r2SCAN ΔSCF on r2SCAN+rVV10 geometries gives a surface Ti atom (bonded to 8 Si, and to N of the adsorbate; 0.1 Å above the adsorbate-free surface's top heavy atom; one of 2 alike) beside intact adsorbed Hf(NMe2)4 on bare C54-TiSi2(001) (coverage 0.64 per nm²) (remark: its lab check passed, but had no case like this; the thin slab distorts; the surface is metastable, as it has a lower form; its calibration, in a metal, may not carry over) a binding energy of the Ti 2p3/2 photoemission line (zero at the Fermi level, calibrated using one measured line) of 454.20 eV.
r2SCAN ΔSCF on r2SCAN+rVV10 geometries gives a surface Ti atom (bonded to 5 N, and to C of the adsorbate; level with the adsorbate-free surface's top heavy atom) beside intact adsorbed acetone on bare TiN(100) (coverage 0.86 per nm²) (remark: its lab check passed, but had no case like this; its calibration, in a metal, may not carry over) a binding energy of the Ti 2p3/2 photoemission line (zero at the Fermi level, calibrated using one measured line) of 454.97 eV.